In3Ga3P2As4 (P3m1, trigonal), neutral Ga vacancy (site 2 of 3), supercell of 48 atoms | r2SCAN+D3(BJ)-ATM (remark: doubtful: the moment doesn't fit the electron count, so bands are partly filled on this k-mesh) | cell spin magnetic moment 0.560 μB | largest on-site spin moment 0.081 μB
In6AlP2As5 (Cm, monoclinic), neutral Al on the P site (next to 4 In), supercell of 42 atoms | PBEsol+D3 (remark: doubtful: the moment doesn't fit the electron count, so bands are partly filled on this k-mesh) | cell spin magnetic moment 0.986 μB | largest on-site spin moment 0.248 μB
K2H6CoP2O8 (C2/m), neutral H vacancy (next to 1 P), 38-atom cell | r2SCAN (remark: doubtful) | cell spin magnetic moment 7 μB
YGaSe2 (R-3m, rhombohedral), neutral Se on the Ga site, supercell of 28 atoms | PBEsol | cell spin magnetic moment 2.958 μB | largest on-site spin moment 0.817 μB
InGaO3 II, Cr-for-Ga substitution, on 1 of 6 sublattice sites | PBEsol | cell spin magnetic moment 2.938 μB | largest on-site spin moment 2.337 μB
ordered K0.25Li0.75TaO3 (Im-3, cubic), Ge-for-Ta substitution, on 1 of 8 sublattice sites | LDA | cell spin magnetic moment 1 μB | largest on-site spin moment 0.108 μB
Se2S (P2_1, monoclinic), Sb-for-Se substitution (site 2 of 2), on 1 of 24 sublattice sites | LDA | cell spin magnetic moment 1 μB | largest on-site spin moment 0.654 μB
Rb2B2Se7 (P-1, triclinic), C-for-B substitution, on 1 of 8 sublattice sites | HSE06 (remark: doubtful: two programs disagree under PBEsol) | cell spin magnetic moment 1 μB